cubic hafnium oxysulfide (P2_13)
functional: LDA
calculated smallest direct gap: 3.349 eV